DFT results

With DFT-PBEsol, we obtain for Sn_Ag at the 1/2⟨110⟩ edge dislocation in Ag (metallic silver) [Fm-3m] (1/2⟨110⟩(111) slip system, dislocation line along ⟨112⟩, one defect every 9.9 Å along the dislocation) a distance between Sn and its closest neighboring atom at the core of 2.82 Å, a Loewdin partial charge of the tin atom at the dislocation core of -0.96 e, a distance of the lowest-energy site from the dislocation core centre of 4.8 Å and a percentage excess in Voronoi volume at its preferred site in the pristine core of 5.6 %.